DFT results

According to HSE06, Rb4RuO4 (C2/m) (shear strain of +2.25% between the [100] and [010] directions) has a calculated band-gap energy of 1.95 eV.

At the AM05 level, CdHgBe2Te4 (P3m1) shows a calculated band-gap energy of 0.56 eV.

At the HSE06 level, LaOsGe3 (I4mm) shows a calculated band-gap energy of 0.00 eV.

According to TASK, tetragonal VIr (shear strain of +1.8% between the [110] and [001] directions) has a calculated band-gap energy of 0.00 eV.

According to r2SCAN, Cs2LiIrCl6 (P-3m1) has a calculated band-gap energy of 2.40 eV.

According to mBEEF, BaSrAg4Ge2Si2 (Amm2) ((001) in-plane biaxial strain of +3%) has a calculated band-gap energy of 0.00 eV.

According to evGW0@r²SCAN, NbRhSn half-Heusler (+1.5% [111] uniaxial strain) has a calculated band-gap energy of 0.97 eV.

According to HISS+SOC, Mg3Sc6HfTi2 (Cmmm) has a calculated band-gap energy of 0.00 eV.

According to M06-SX, Be3Hg5S6Se2 (P3m1) has a calculated band-gap energy of 0.45 eV.

According to HSE06, MgLaAg2Hg2 (P-3m1) has a calculated band-gap energy of 0.00 eV.

According to r2SCAN, KAl2F7 (Cmmm) has a calculated band-gap energy of 7.57 eV.

According to optB88-vdW, SrHfO3 (Cmcm) has a calculated band-gap energy of 3.01 eV. Experimentally, SrHfO3 (cubic perovskite, Pm-3m) has a band gap of 6.1 eV.